Calculated properties

Na2TlInI4 (Imma) / hybrid DFT (HSE06) / volume 39 Å³/atom
WCoNiCu (Pmmm) / DFT-LDA / formation energy 0.2 eV/atom
InSnO₃ (P3̄1m, no. 162) / DFT (PBEsol) / volume 17 Å³/atom
Zr₇Ni₆ (R3̄m, no. 166) / optPBE-vdW / density of states within about 0.4 eV of the Fermi level 1.054 states/eV per atom